First-principles data

Within PBEsol on r²SCAN+rVV10 geometries, a substrate-free HfO₂ film 6 cation layers thick, cut parallel to the (001) plane of the monoclinic P21/c crystal (2×1 cell, bare, doped with 1 N for O and 1 F for O per 53 Å² cell, dopants in the outermost cation layer) (remark: not checked against measurements) is found to have an energy of solution of N from HF and NH₃, releasing H₂O of 0.926 eV per N and a doping-induced change in the vacuum level difference (dopant-side surface minus opposite surface) of -0.48 eV.